We ran r²SCAN on ZnGeO3 ilmenite (metal: Zn, role: anode) and found that its average voltage vs. Zn down to 0.05 V is 0.25 V, its Zn storage capacity down to 0.05 V is 576 mAh/g and its ΔV/V0 after Zn uptake to a lower cutoff of 0.05 V is 90 %.